Computed values

| crystal | space group | theory | maximum local moment m_max [μ_B] | magnetization [T] | magnitude of the spin polarization at the Fermi level [%] | magnetic energy difference ΔE = E_other − EFM (lowest-energy other order) [meV per magnetic atom] | measured |
|---|---|---|---|---|---|---|---|
| Ni7 Pt1 | Fm-3m | r²SCAN | 0.92 | 0.72 | 73 | 65 | - |
| hexagonal Mn3Ga | - | r²SCAN | 3.76 | 0.77 | 5 | -94 | ordered moment 2.4 μB (D0_19, for Mn); Mn3Ga (D0_19, P63/mmc): saturation magnetisation 0.0591 T (300 K, sputtered film on Ru (0001)) |